lanthanum copper aluminum silicide (LaCu2Al4Si) (Pmm2) was studied in r2SCAN meta-GGA, where its Al 3p orbital occupancy per atom equals 2.2, its occupied Al 3p band centre relative to EF equals -3.40 eV, its Si 3p orbital occupancy per atom equals 3.0 and its occupied Si 3p band centre relative to EF equals -3.63 eV.

Y2IrGa intermetallic (P4/mmm) was studied in r2SCAN meta-GGA, where its Ga 4p orbital occupancy per atom equals 2.3 and its occupied Ga 4p band centre relative to EF equals -2.21 eV.